r²SCAN run on Tl5Br4I [C2/m], +1.5% biaxial strain in the (001) plane finished: maximum first-shell Tl–neighbour separation r_max = 3.521 Å, strain perpendicular to the (001) plane = -1.901 %